DFT results

HfC in #225, Ge-on-Hf substitution (Ge_Hf), rich limits from the elemental reference phases or the onset of spontaneous vacancy formation, neglecting secondary compound phases | RPBE on r²SCAN geometries (remark: not checked against measurements) | Ge impurity formation energy in the Hf-rich limit, referenced to bulk Ge: 5.61 eV | Ge impurity formation energy in the C-rich limit, referenced to bulk Ge: 4.49 eV
TaSi2 in #180, Cl at a vacancy trap on the Si sublattice, Cl coordination: 5 Ta + 7 Si, incl. E_f of the Si vacancy, μ_Cl from Cl2(g), μ_Si from elemental Si | RPBE on rescaled r²SCAN geometries (remark: not checked against measurements) | dissolution energy neglecting zero-point vibrations: 3.16 eV | E_sol incl. r2SCAN ZPE: 3.19 eV
Ni3Si in #221, I at an interstitial site (I_i), preferred site, I from HI with H2 evolution | r²SCAN+rVV10 on rescaled r²SCAN geometries (remark: not checked against measurements; the lowest interstitial has a host atom off its site, which may take a high barrier to reach; the whole cell distorts with the interstitial, so it may depend much on the cell's size; the small cell strains the interstitial, raising its energy) | dissolution energy neglecting zero-point vibrations: 7.86 eV | E_sol incl. r2SCAN ZPE: 7.88 eV
Ru2Al3 in #139, Sb-on-Al substitution (Sb_Al), most favorable crystallographically distinct site | optB86b-vdW on r²SCAN geometries (remark: not checked against measurements) | Sb impurity formation energy, referenced to bulk Sb and bulk Al: 1.28 eV
Ni2Si in #62, W-on-Si substitution (W_Si) | PBEsol on r²SCAN geometries (remark: not checked against measurements) | W impurity formation energy, referenced to bulk W and bulk Si: 3.00 eV
MoSi2 in #139, Zr-on-Mo substitution (Zr_Mo), rich limits from the elemental reference phases or the onset of spontaneous vacancy formation, neglecting secondary compound phases | r²SCAN (remark: not checked against measurements; may not be converged with the cell's size) | Zr impurity formation energy in the Mo-rich limit, referenced to bulk Zr: 1.33 eV | Zr impurity formation energy in the Si-rich limit, referenced to bulk Zr: -0.08 eV
IrO2 in #136, Ga at an interstitial site (Ga_i) | optB86b-vdW on r²SCAN geometries (remark: not checked against measurements) | Ga defect formation energy (reference: elemental bulk Ga): 2.31 eV
WSi2 in #139, vanadium at an interstitial site | optB86b-vdW on r²SCAN geometries (remark: not checked against measurements; may not be converged with the cell's size) | V defect formation energy (reference: elemental bulk V): 6.18 eV
Mo3Al in #223, Mg-on-Al substitution (Mg_Al), rich limits from the elemental reference phases or the onset of spontaneous vacancy formation, neglecting secondary compound phases | r²SCAN (remark: not checked against measurements) | Mg impurity formation energy in the Mo-rich limit, referenced to bulk Mg: 0.91 eV | Mg impurity formation energy in the Al-rich limit, referenced to bulk Mg: 1.94 eV
amorphous Al3O3N network, one triplet O2 molecule, energetically preferred site in one glass model, centered 1.72 Å from the nearest atom of the unperturbed network, closest approach O–Al at 1.98 Å | rev-vdW-DF2 on r²SCAN+rVV10 geometries (remark: not checked against measurements; a learned potential made the glass; bonds of the glass change; the search can miss sites where the gas takes an electron or reacts; the gas is partly an ion, which semilocal DFT favours; some of the gas's spin passes to the glass) | solution energy (relative to the free gas, negative if bound): 1.72 eV
Ti5Si3 in #193, Os-on-Ti substitution (Os_Ti), lowest of the nonequivalent sites, elemental-reference or zero-vacancy-energy bounds for the rich limits, equilibrium with other compounds disregarded | PBEsol on r²SCAN geometries (remark: not checked against measurements) | Os impurity formation energy in the Ti-rich limit, referenced to bulk Os: 0.21 eV | Os impurity formation energy in the Si-rich limit, referenced to bulk Os: -1.13 eV
CuAl2 in #140, Sc-on-Al substitution (Sc_Al), rich limits from the elemental reference phases or the onset of spontaneous vacancy formation, neglecting secondary compound phases | r²SCAN (remark: not checked against measurements) | Sc impurity formation energy in the Cu-rich limit, referenced to bulk Sc: -1.08 eV | Sc impurity formation energy in the Al-rich limit, referenced to bulk Sc: -0.84 eV
NiAl in #221, Os-on-Al substitution (Os_Al), rich limits from the elemental reference phases or the onset of spontaneous vacancy formation, neglecting secondary compound phases | r²SCAN (remark: not checked against measurements) | Os impurity formation energy in the Ni-rich limit, referenced to bulk Os: 1.33 eV | Os impurity formation energy in the Al-rich limit, referenced to bulk Os: 2.38 eV
WC in P-6m2, Pd on C's site | RPBE on r²SCAN geometries (remark: not checked against measurements) | solution energy of Pd relative to bulk Pd and diamond: 7.77 eV
Ni3Al in #221, N at a vacancy trap on the Ni sublattice, Ni vacancy creation plus N insertion beside 5 Ni, chemical potentials set by N2 gas and pure nickel | r²SCAN (remark: not checked against measurements; run without spin, though r2SCAN would give the crystal moments) | dissolution energy neglecting zero-point vibrations: 0.98 eV | solution energy E_sol including zero-point energy: 1.02 eV
added Ti atom in a-Al2O3, total charge +1, EF halfway between the band edges, sample mean over cells with the metal at each cell's lowest-energy site | r²SCAN (remark: not checked against measurements; a learned potential made the glass; charge or spin leaves the guest in some cells) | formation energy in the Ti-rich limit (bulk Ti reference): 0.32 eV | solution energy relative to a free titanium atom: -4.32 eV
RuTi in #221, Na-on-Ti substitution (Na_Ti), rich limits from the elemental reference phases or the onset of spontaneous vacancy formation, neglecting secondary compound phases | RPBE on r²SCAN geometries (remark: not checked against measurements; may not be converged with the cell's size) | Na impurity formation energy in the Ru-rich limit, referenced to bulk Na: 1.92 eV | Na impurity formation energy in the Ti-rich limit, referenced to bulk Na: 3.40 eV
NbAl3 in #139, Re-on-Al substitution (Re_Al), lowest of the nonequivalent sites, elemental-reference or zero-vacancy-energy bounds for the rich limits, equilibrium with other compounds disregarded | r²SCAN (remark: not checked against measurements) | Re impurity formation energy in the Nb-rich limit, referenced to bulk Re: 1.53 eV | Re impurity formation energy in the Al-rich limit, referenced to bulk Re: 2.17 eV
added Ru atom in a-GeSe, total charge +4, EF halfway between the band edges, sample mean over cells with the metal at each cell's lowest-energy site | r²SCAN (remark: not checked against measurements; a learned potential made the glass; charge or spin leaves the guest in some cells) | formation energy in the Ru-rich limit (bulk Ru reference): 1.18 eV | solution energy relative to a free ruthenium atom: -5.09 eV
CoSi2 in #225, Be-on-Co substitution (Be_Co), rich limits from the elemental reference phases or the onset of spontaneous vacancy formation, neglecting secondary compound phases | r²SCAN (remark: not checked against measurements) | Be impurity formation energy in the Co-rich limit, referenced to bulk Be: 1.23 eV | Be impurity formation energy in the Si-rich limit, referenced to bulk Be: 0.00 eV
Ti in #194, substitutional La (La_Ti) | r²SCAN (remark: not checked against measurements) | La defect formation energy (reference: elemental bulk La): 1.76 eV
Re in P63/mmc, Ca on Re's site | optB86b-vdW on r²SCAN geometries (remark: not checked against measurements; may not be converged with the cell's size) | Ca defect formation energy (reference: elemental bulk Ca): 3.78 eV
TaN in #189, Ga-on-N substitution (Ga_N) | RPBE on r²SCAN geometries (remark: not checked against measurements; may not be converged with the cell's size) | solution energy of Ga relative to bulk Ga and N2: 7.09 eV
Ta2C in #164, vanadium-on-Ta substitution, rich limits from the elemental reference phases or the onset of spontaneous vacancy formation, neglecting secondary compound phases | r²SCAN (remark: not checked against measurements) | V impurity formation energy in the Ta-rich limit, referenced to bulk V: 0.51 eV | V impurity formation energy in the C-rich limit, referenced to bulk V: -0.58 eV